DFT results

We ran PET-MAD-S 1.6+D3(BJ) (machine-learned potential) on the (110) surface of Ba2S3 (space group I41md) (4.3 Å film) and found that its surface energy σ is 0.5 J/m^2. When the intermetallic PdNi₅ (001) surface (space group P2/m, no. 10) (12.2 Å film) is calculated with MEAM (force field), the surface energy σ is 1.6 J/m^2. We ran PET-OMat-S (machine-learned potential) on the (11-20) surface of BaZrS3 (space group P3m1) (4.5 Å film) and found that its surface energy σ is 0.1 J/m^2. When the (11-20) surface plane of molybdenum titanium carbide (MoTiC₂) (space group P-6m2, no. 187) (7.1 Å film) is calculated with SevenNet-0 (machine-learned potential), the surface energy σ is 1.7 J/m^2.